Simulation summary

monolayer molybdenum disulfide stacked on monolayer W0.75Mo0.25S2; r²SCAN+rVV10; adhesion energy: 17.82 meV/Å²; vdW gap width: 3.383 Å; interface dipole: 0.006 eV